Simulation summary

formula, symmetry, functional, result
Hf2RuCu, P4/mmm, PET-OMat-S (machine-learned potential), bulk elastic modulus 154 GPa
scheelite-type YVO4, -, r²SCAN, enthalpy of formation -3.28 eV/atom